Computed values

Ni4Pt2Ge (space group P1)
functional: DFT (r2SCAN)
average volume of nickel atoms by Bader partitioning: 10.6 Å^3
average volume of platinum atoms by Bader partitioning: 16.4 Å^3
average volume of germanium atoms by Bader partitioning: 12.5 Å^3

Hf2IrZn (space group P21/m)
functional: DFT (r2SCAN)
Hf-5d N(EF) per eV per Hf atom: 0.55
Ir-5d N(EF) per eV per Ir atom: 0.17
Zn-3d N(EF) per eV per Zn atom: 0.015

TaV2Si6 (space group C222)
functional: DFT (r2SCAN)
bulk modulus K: 189 GPa

RbNaFeCl₄ (space group P2₁)
functional: hybrid DFT (HSE06)
calculated electronic band gap: 3.76 eV

Rb₂MnSnO₄ (space group I4̄)
functional: r2SCAN+U
nearest-neighbour Sn–O distance: 1.96 angstrom
nearest-neighbour Mn–O distance: 2.04 angstrom
nearest-neighbour Rb–O distance: 2.83 angstrom

NaYVO4F (space group C2/m)
functional: r2SCAN shifted to the HSE06 gap
index of refraction along b at a wavelength of 589 nm: 1.89
real part of the refractive index at 589 nm with the electric field 40° off the a axis: 1.91
refractive index (589 nm, 23° from c): 1.94

Y₂PdAl (space group Fm3̄m)
functional: DFT (r2SCAN)
wavelength at the reflectance minimum: 420 nm
minimum reflectance of the dip: 31 %

1T-silicon ditelluride (space group P3̄m1)
functional: r2SCAN+rVV10
mean interband ε″ (800–2500 nm): 6.6

CuAu4Sn (space group Pmmm)
functional: DFT (r2SCAN)
free-carrier plasma energy without interband screening: 7.12 eV
minimum unscreened plasma energy over polarizations: 6.60 eV
lowest plasmon excitation energy: 10.82 eV
quasi-static Q_LSPR (−ε1/ε2) at 633 nm: 1.1
solar absorptance of an opaque sample: 23 %
daylight transmittance of a 10 nm film: 26 %

CaAcAsTe (space group R3m)
functional: r2SCAN+SOC
valence-band spin-splitting energy: 18 meV
VB spin-splitting coefficient α: 0.05 eV Å
conduction-electron spin splitting: 7 meV
CB spin-splitting coefficient α: 0.30 eV Å

NaNi(CO3)(SO4) (space group P21)
functional: r2SCAN+U
distance to the convex hull: 89 meV/atom
density: 2.70 g/cm^3

Mg₇TiH₁₆ (space group Fm3̄m)
functional: DFT (r2SCAN)
modulus of rigidity: 34.6 GPa
E: 88.8 GPa
ν: 0.28
density: 1.90 g/cm^3
B: 68.5 GPa
AU: 3.4

CaAgGa (space group C2/m)
functional: DFT (r2SCAN)
V/N: 22.0 Å³/atom

MnNbVO₆ (space group Cm)
functional: r2SCAN+U
average Mn Bader charge: 1.65 e
average Nb Bader charge: 2.81 e
average V Bader charge: 2.34 e
average O Bader charge: -1.13 e

BaIrO₃ (barium iridium trioxide) (space group P6₃/mmc)
functional: DFT (r2SCAN)
formation enthalpy: -1.81 eV/atom

Y₃Pd₁₂In (space group P4/mmm)
functional: DFT (r2SCAN)
mean interband ε″ (800–2500 nm): 22